## cubic Y2O3 in Ia-3, Zr on Y's site next to interstitial H, charge -1, spin 1/2, on the Y site with 6 O at a mean 2.28 Å, about C1 symmetry, nucleus: O with 1 Zr at 2.15 Å and 3 Y at 2.26 to 2.36 Å, 2.15 Å from the atom with the most spin
hybrid DFT (HSE06) results
principal ¹⁷O hyperfine value (smallest in size): -3.80 MHz
principal ¹⁷O hyperfine value (middle in size): -3.92 MHz
principal ¹⁷O hyperfine value (largest in size): -15.4 MHz
core-polarization part of the isotropic ¹⁷O hyperfine coupling: 2.04 MHz